Calculated properties

* a bilayer of α-In2Se3-type In2S3 (fourfold side down) on α-In2Se3-type In2S3 (fourfold side up) in AcBbA AbBcA stacking, under a vertical pressure of 8 GPa, sites lettered from the bottom, anions in capitals: HSE06-D3(BJ) on r²SCAN+rVV10 geometries (remark: not checked against measurements; a layer's own planes slip at some shifts, so it may keep its form only by symmetry; sensitive to the layer spacing, which this method didn't relax) energy (enthalpy) relative to AcBbA BcCaB stacking 607.95 meV per unit cell